Crystal & Symmetry & Case & Theory & Remark & Result \\
\hline
AlN(0001), with OH on three in four of the top Al atoms and H2O on the rest & - & etch step *Al + *OH + HF(g) + NH3(g) → *Al-F + H2O(g) + NH3(g) (HF turning OH into H2O, with NH3 as the proton's relay), 1.00 nm² cell & rev-vdW-DF2//r²SCAN+rVV10 & not checked against measurements; other bonds change too; the polar slab has an unscreened field; the surface is metastable, as it has a lower form & E$_{rxn}$ (non-interacting products minus non-interacting reactants) -0.25 eV; reaction energy from separated reactants to adsorbed products -1.51 eV \\
the reaction CH3NC(CH3)NCH2* + O* → CH3NC(CH3)NCH* + OH* on Ru(0001) & - & - & RPBE//rev-vdW-DF2 & not checked against measurements & ΔE$_r$ (each adsorbed species calculated separately) 0.56 eV \\
amorphous Ga-Zn oxide (Ga:Zn = 1:2) & - & Zn atom (bonded to 4 O; 3.57 Å from the defect) at interstitial H (charge -1; as H on metal; nearest metals Zn at 1.6 Å, Zn at 1.7 Å, Zn at 2.9 Å, Ga at 3.0 Å and Zn at 3.2 Å) & LAK on r²SCAN geometries & such values missed their lab check; a learned potential made the glass; usually not the lowest form at this charge & ⁶⁷Zn quadrupole coupling C_Q (eQV_zz/h) 27.7 MHz \\
amorphous Al2O3 on monolayer MoS2 & - & O dangling bond (backed by one Al) with F in place of the O (charge 0; 0.8 Å into the amorphous Al2O3 from the interface; nearest its centre are F at 0.0 Å, Al at 1.7 Å and H at 2.5 Å) in a stack & PBEsol on HSE06+D3(BJ) geometries & atoms' shifts narrowly missed their lab check; one small model of the interface & Al 2p ΔBE due to the defect (initial state, single atom, r = 1.7 Å from the defect centre) 0.09 eV; O 1s ΔBE due to the defect (initial state, single atom, r = 2.7 Å from the defect centre) -0.02 eV; O 1s ΔBE due to the defect (initial state, single atom, r = 2.8 Å from the defect centre) 0.02 eV; defect-induced O 1s core-level binding energy shift (initial-state approximation, single atom at 2.9 Å from the defect centre, lower-valued of 2 groups there) -0.06 eV; initial-state contribution to the defect-induced O 1s binding-energy shift ΔE$_B$ of an individual atom 2.9 Å from the defect center (algebraically higher of 2 distinct shifts at that distance) 0.02 eV; S 2p ΔBE due to the defect (initial state, single atom, r = 3.0 Å from the defect centre) -0.11 eV \\
neutral Kr atom interacting with a neutral Ag atom in vacuum & - & different orbitals for different spins, lowest state found & scalar-relativistic MP2 & unlike r2SCAN's & N↑ − N↓ at 0.5 Å separation 1 \\
structural model 2 of the SiO$_2$ film on Si$_3$N$_4$ & - & Si atom (bonded to 4 N at 1.68 to 1.76 Å; 5.5 Å into the amorphous Si3N4 from the interface) in a stack & HSE06 ΔSCF & atoms' shifts narrowly missed their lab check; one small model of the interface; the frozen core made Si's shifts 12% too large in test molecules & Si 2p XPS peak shift towards higher binding energy from the average position inside the amorphous Si$_3$N$_4$ -0.25 eV \\
a-In–Ga–Zn–O with cation ratio In:Ga:Zn = 4:2:3 & - & O atom (bonded to 1 Ga and 2 Zn; 3.10 Å from the defect) at an O vacancy holding one H (charge +1; as H on metal; the missing O was bonded to 2 In and 2 Zn; nearest metals Zn at 1.8 Å, Zn at 1.9 Å, In at 2.0 Å, In at 2.6 Å and In at 3.7 Å) & LAK on r²SCAN geometries & such values missed their lab check; a learned potential made the glass & NQCC C_Q for ¹⁷O 4.62 MHz \\
gas-phase dissociative ionization e⁻ + SiMe2(OMe)2 → SiMe(OMe)2 + CH3⁺ + 2 e⁻ & - & - & r²SCAN-D4//ωB97X-D3(BJ) & not checked against measurements & 0 K thermochemical threshold energy 13.90 eV \\
SiO$_2$/4H-SiC(11$\bar{2}$0) & - & O atom (bonded to 1 C at 1.20 Å; bonded to the added C; 1.8 Å into the amorphous SiO2 from the interface) at interstitial C (charge 0; 0.8 Å into the amorphous SiO2 from the interface) in a stack & PBEsol ΔSCF on HSE06 geometries & atoms' shifts narrowly missed their lab check; one small model of the interface; atoms move off their sites & O 1s binding energy shift with respect to the same atom without the defect -0.91 eV; initial-state part of the defect-induced O 1s BE shift (same atom, with vs. without the defect) -0.72 eV; final-state component of the O 1s CLS vs. the same atom in the defect-free cell -0.19 eV \\
cubic diamond (C) & - & substitutional copper dopant (Cu$_{\mathrm{C}}$), charge +1, spin 1, about C3v symmetry, nucleus: C with 4 C at 1.49 to 1.56 Å, 2.57 Å from the atom with the most spin, mean of 6 alike & r²SCAN on HSE06 geometries & - & spin density integrated over the atom's Voronoi cell 0.011 electrons \\
a-In–Ga–Zn–O with cation ratio In:Ga:Zn = 1:1:4 & - & O atom (bonded to 1 Ga and 3 Zn; 2.84 Å from the defect) at an O vacancy (charge 0; the missing O was bonded to 1 In and 3 Zn; nearest metals Zn at 1.5 Å, Zn at 1.7 Å, Zn at 1.8 Å, In at 2.3 Å and Zn at 3.3 Å) & LAK on r²SCAN geometries & such values missed their lab check; a learned potential made the glass & NQCC C_Q for ¹⁷O -2.71 MHz \\
gas-phase dissociation PO(OMe)⁻ → PO⁻ + OCH3 & - & - & ωB97M-V//ωB97X-D3(BJ) & not checked against measurements & ΔE$_{diss}$(0 K) 3.47 eV \\
ZnEt2 adsorbed on bare NiSi(010), in the setting Pnma, whose b is the shortest axis & - & intact molecule, surface coverage 0.44 nm^-2 & r²SCAN+rVV10 & the thin slab distorts; the surface is metastable, as it has a lower form; at best metastable, as a reacted form is lower in r2SCAN+rVV10 & Bader net charge on the adsorbed molecule or its fragments 0.00 e; ΔWF on adsorption -0.26 eV \\
bare W(110) & - & reaction AlEt3 → C6H14Al* + H* (by C-H scission; AlEt3 = triethylaluminium), 1.13 nm² cell, gas at 10 Pa & transition-state theory on rev-vdW-DF2//r²SCAN+rVV10 & this method missed its lab check on sticking probabilities; a lower path may exist; a lower, reacted state exists; with estimated vibrations & log10(r$_{net}$ / s⁻¹) per site at 150 °C, competing reactions neglected 4.4; log10(r$_{net}$ / s⁻¹) per site at 250 °C, competing reactions neglected 4.3; log10(r$_{net}$ / s⁻¹) per site at 350 °C, competing reactions neglected 4.3; log10(r$_{net}$ / s⁻¹) per site at 450 °C, competing reactions neglected 4.3 \\
wurtzite GaN & P6$_3$mc & nitrogen–nitrogen complex (N$_{\mathrm{i}}$–N$_{\mathrm{i}}$), charge +2, Cs symmetry, local vibrational mode: the 6th highest of 8 found about its light atoms, mostly of atoms other than the defect's N and N, in a phonon gap & DFT (r2SCAN) & its lab check passed, but had no case like this; the defect has a further local mode, which wasn't calculated & ¹⁴N → ¹⁵N isotope shift of the harmonic frequency with both defect N atoms substituted -1.6 cm-1 \\
the reaction SiH2CH3* → SiHCH3* + H* on Co/Si-terminated CoSi(100) & - & - & rev-vdW-DF2 & not checked against measurements & ΔE$_r$ (each adsorbed species calculated separately) -0.05 eV \\
Si(100)(2×1)-F, one F atop each dimer atom & - & etch step (*Si)2(*SiF)Si• + SF6(g) → (*Si)2(*SiF)SiF + SF5(g) (the dangling bond taking F from SF6), simulation cell with a 1.18 nm² cross-section parallel to the surface & HSE06-D3(BJ)//r²SCAN+rVV10 with a ωB97M-V cluster correction & r2SCAN+rVV10 missed its lab check on barriers; its electronic state is in doubt; semilocal DFT tends to lower or remove radicals' barriers & reverse activation energy from the adsorbed products 2.12 eV \\
HfO$_2$ glass & - & reaction Hf-O + NH3 → Hf-NH2 + H-O of one molecule with one Hf-O bond, one typical bond, r = 2.25 Å, θ(Hf–O–Hf) = 106°/140° to it, nearest neighbors of attacked Hf: 6 O, of leaving O: 3 Hf & PBE0-D3(BJ) on r²SCAN+rVV10 geometries & barely checked against measurements; a learned potential made the glass; other bonds change too; probably about 0.2 eV too low, to judge by coupled cluster on molecules; the search is unsure in glasses with a metal; includes the molecule's move from another atom, where it may react more easily; the attacked bond doesn't fully break & barrier height from the molecule's lowest-energy configuration adjacent to the bond 1.84 eV \\
gas-phase reaction vtms → SiH(CH3)3 + C2H2 & - & vtms: vinyltrimethylsilane, SiC5H12 & RPBE//PBE0-D3(BJ) & the same calculation in ωB97M-V missed its lab check on main-group barriers & activation enthalpy at 298 K (one step) 340.8 kJ/mol \\
the gas-phase reaction SiMe3Et → SiMe2Et + Me & - & - & a collision-limit estimate on ωB97M-V//PBE0-D3(BJ) & not checked against measurements & upper bound on log10(k∞/s⁻¹) at 200 °C -24.7; upper bound on log10(k∞/s⁻¹) at 300 °C -17.1; upper bound on log10(k∞/s⁻¹) at 400 °C -11.8 \\
low-density amorphous InGaZnO$_4$ (5.53 g/cm³) & - & H atom (of a hydroxyl; nearest O at 0.970 and 2.24 Å; its O has In at 2.26 Å (which has 6 O), In at 2.30 Å (6 O), In at 2.46 Å (6 O)) at interstitial H (charge -1; as a hydroxyl; nearest metals In at 2.5 Å, In at 2.7 Å, Zn at 2.7 Å, In at 2.7 Å and In at 2.9 Å) & HSE06 on r²SCAN geometries & such values missed their lab check, which had only other elements; a learned potential made the glass; metals trap two of the electrons, and in HSE06 such forms are almost never as stable as charge +1; includes a lasting rearrangement of the glass & ²H NMR quadrupolar coupling parameter C_Q 0.290 MHz; electric field gradient asymmetry parameter 0.06 \\
wz-AlN:Zn,Hf with 16.7% Zn and 16.7% Hf as percentages of all cation sites & - & (0001) film, in-plane biaxial strain -1%, a single quasi-random Al$_{32}$Zn$_8$Hf$_8$N$_{48}$ configuration & r²SCAN+rVV10 & - & mean Born effective charge of N, ⊥ c -2.66 e; mean Born dynamical charge of N along [0001] or [001] (c axis) -2.83 e \\
β-Si$_3$N$_4$ (0001) facet functionalized with NH$_2$ at 6.0/nm² and NH at 6.0/nm² & - & C atom (in C7H13HfN2; bonded to 3 H and N; one of 2 alike) of the adsorbed product of the step N-Hf(C5H5)(NMe2)2* + NH3 → N-Hf(C5H5)(NH2)(NMe2)* + HNMe2 (earlier: HfCp(NMe2)3 binds at N-H and loses NMe2 as HNMe2), areal coverage of 0.67 per square nanometer & r²SCAN ΔSCF on r²SCAN+rVV10 geometries & its lab check passed, but had no case like this; the product may have lower forms & BE(C 1s) relative to E$_{vac}$ of the surface prior to adsorption (single-line experimental calibration) 289.72 eV \\
gas-phase reaction Al(CH3O)Cl2 → Al(CH3O)Cl + Cl & - & - & PBE0-D3(BJ) & not checked against measurements & reaction enthalpy at 298 K 475.5 kJ/mol; Δ$_r$S(298 K, 1 bar) 134 J/(mol K) \\
interstitial fluorine in amorphous indium gallium zinc oxide (In:Ga:Zn = 5:1:6) & - & site where it relaxes to a fluoride ion in the -1 charge state, F coordinated to two Zn (2.07, 2.11 Å) and one In (2.20 Å), Fermi level at the CBM, referenced to ½F$_2$ & HISS & a learned potential made the glass; not checked against measurements; one site in one model & energy of formation for charge state -1 -3.90 eV \\
pre-reaction complex in the gas-phase reaction of WCl$_5$ with Si(NH$_2$)$_4$ to give W(NHSi(NH$_2$)$_3$)Cl$_4$ and HCl & - & doublet; second reactant: a molecular model of an amino group; surface modeled: silicon nitride & PBE0-D3(BJ)//ωB97X-D3(BJ) & not checked against measurements; strong spin-orbit coupling is left out & H$_{rel}$ (298 K, separated reactants as zero) -126.5 kJ/mol \\
surface decomposition of CH$_3$NH$_2$* to CH$_2$NH$_2$* + H* on the Al termination of RuAl(100) & - & - & r²SCAN+rVV10//rev-vdW-DF2 & the same calculation in rev-vdW-DF2 missed its lab check & E$_{TS}$ relative to the gas-phase reactant 0.33 eV \\
the aqueous half-reaction [Sn(H2PO4)(OH)3(H2O)2] + 2 H⁺ + 2 e⁻ ⇌ [Sn(HPO4)(H2O)3] + 2 H2O & - & ligand, in any protonation state: phosphate & PBE0-D3(BJ)/SMD//B3LYP-D4 with 12 explicit outer waters & the method's mean absolute error on like measurements is 0.19 V & standard electrode potential vs SHE 0.30 V \\
gaseous MoH(CO) & - & name: carbonylhydridomolybdenum & PBE0-D3(BJ)//ωB97X-D3(BJ) & the doublet is spin-contaminated, so the true gap may differ much & electronic energy of the doublet state relative to the sextet state 0.62 eV \\
NbSi$_2$ & P6$_2$22 & atomic site-swapping disorder, chemical long-range order 0.50 on a scale from 0 for random to 1 for ordered & LDA on PBEsol geometries & the lattice partly rebuilt itself on relaxing; not fully relaxed & density of states at the Fermi level 0.41 states/(eV atom); per-atom energy increase over the pristine crystal 0.378 eV per atom \\
single Ni adatom on the Al/Ni-terminated surface of the CsCl-type NiAl(110) slab & - & unreconstructed surface & DFT (r2SCAN) & this method missed its lab check on pure metals' adatoms; uses lower magnetic states in which it wasn't relaxed & migration energy barrier in the [001] direction 0.42 eV; Q$_∥$ (E$_f$ + E$_m$) for diffusion parallel to [001], stoichiometric crystal at 300 °C 1.92 eV; migration energy E$_m$ for motion across [001] 0.42 eV; Q$_⊥$ (E$_f$ + E$_m$) for diffusion perpendicular to [001], stoichiometric crystal at 300 °C 1.92 eV \\
TaN & P$\bar{6}$m2 & WC-type, [0001] tension under a constant hydrostatic pressure of 8 GPa, other stress components relaxed, stress and strain relative to the hydrostatic state & DFT (PBEsol) & - & σ$_{true}$ at 1% tensile strain 8.25 GPa; σ$_{true}$ at 2.5% tensile strain 19.8 GPa; σ$_{true}$ at 5% tensile strain 37.5 GPa; σ$_{true}$ at 7.5% tensile strain 53.3 GPa; σ$_{true}$ at 10% tensile strain 67.4 GPa; σ$_{true}$ at 12.5% tensile strain 80.0 GPa \\